| crystal | space group | system | theory | remark | density of states within about 0.4 eV of the Fermi energy [states/eV per atom] |
|---|---|---|---|---|---|
| Mo3Al8 | C2/m | In substituting for Al (site 1 of 4), 1 in 24 | DFT-PBEsol | - | 0.214 |
| TiSb2 | I4/mcm | - | SCAN | - | 0.408 |
| Si3CGe2 | Cm | neutral Si vacancy (next to 1 C), 30-atom cell | DFT-PBE | - | 0.189 |
| HfZrC2 | R-3m | neutral Hf vacancy, 28-atom cell | DFT-PBEsol | - | 0.294 |
| InCu$_3$O$_2$ | R$\bar{3}$m | Pb$_\text{Cu}$, 8.33% Pb doping | DFT-PBEsol | - | 0.189 |
| MgCuAs | P4/nmm | Se$_\text{As}$, substitution level 1/8 | DFT-PBEsol | - | 0.139 |
| ScGaAl$_2$As$_4$ | I4/mmm | - | LAK | doubtful | 0.324 |
| NbW2MoS8 | P3m1 | neutral W vacancy (site 1 of 2), 36-atom cell | rev-vdW-DF2 | - | 0.242 |